First-principles data

When Ag13In2 [P-1] is calculated with r²SCAN+SOC, the V/N is 17.8 Å³/atom.

We ran HISS on scheelite ErVO4 and found that its calculated E_gap is 4.97 eV.